Q: What does r2SCAN meta-GGA give for ZrCoGe in Pnma?
A: The unit-cell edge length a is 6.543 Å, the b-axis lattice constant is 3.923 Å, the lattice parameter c is 7.172 Å, the calculated density is 8.038 g/cc, the mean nearest-neighbor separation is 2.502 Å and the shortest bond length from Zr to its first coordination sphere is 2.730 Å.